## YPtGa4 [P-1]
DFT (r2SCAN) results
4p orbital population per Ga atom (occupied states): 2.1
DOS-weighted average of E − E_F over occupied Ga 4p states: -3.74 eV

## titanium vanadium aluminum carbide Ti2VAlC [P4/mmm, No. 123]
DFT (r2SCAN) results
3d orbital population per Ti atom (occupied states): 2.9
DOS-weighted average of E − E_F over occupied Ti 3d states: -2.22 eV
3d orbital population per V atom (occupied states): 3.8
DOS-weighted average of E − E_F over occupied V 3d states: -1.94 eV
3p orbital population per Al atom (occupied states): 2.6
DOS-weighted average of E − E_F over occupied Al 3p states: -2.49 eV

## strontium magnesium antimonide Sr2Mg2Sb3 [C2/m, No. 12]
r²SCAN+rVV10 results
5s orbital population per Sb atom (occupied states): 1.8
VBM-referenced center of mass of the occupied Sb 5s partial DOS: -9.02 eV
5p orbital population per Sb atom (occupied states): 4.8
VBM-referenced center of mass of the occupied Sb 5p partial DOS: -2.10 eV

## C7H5ClN2O [P2_1/c, No. 14]
r²SCAN+rVV10 results
2p orbital population per C atom (occupied states): 2.6
VBM-referenced center of mass of the occupied C 2p partial DOS: -5.74 eV
1s orbital population per H atom (occupied states): 0.6
VBM-referenced center of mass of the occupied H 1s partial DOS: -7.32 eV
2p orbital population per O atom (occupied states): 4.3
VBM-referenced center of mass of the occupied O 2p partial DOS: -6.42 eV

## CuAgOTe [P4/nmm, No. 129]
DFT (r2SCAN) results
5s orbital population per Te atom (occupied states): 1.9
DOS-weighted average of E − E_F over occupied Te 5s states: -11.19 eV
5p orbital population per Te atom (occupied states): 4.5
DOS-weighted average of E − E_F over occupied Te 5p states: -2.59 eV

## lanthanum yttrium gold silicide LaYAuSi3 [Fmmm, No. 69]
DFT (r2SCAN) results
5d orbital population per Au atom (occupied states): 9.5
DOS-weighted average of E − E_F over occupied Au 5d states: -5.95 eV
3p orbital population per Si atom (occupied states): 3.0
DOS-weighted average of E − E_F over occupied Si 3p states: -3.80 eV

## zinc nickel vanadium oxide Zn2NiV3O8 [C2, No. 5]
r²SCAN+U results
2p orbital population per O atom (occupied states): 5.1
VBM-referenced center of mass of the occupied O 2p partial DOS: -4.52 eV

## Ni4Y2GeSi3 [P-4m2, No. 115]
DFT (r2SCAN) results
4d orbital population per Y atom (occupied states): 2.2
DOS-weighted average of E − E_F over occupied Y 4d states: -2.91 eV
3d orbital population per Ni atom (occupied states): 8.9
DOS-weighted average of E − E_F over occupied Ni 3d states: -2.38 eV
4s orbital population per Ge atom (occupied states): 1.4
DOS-weighted average of E − E_F over occupied Ge 4s states: -9.55 eV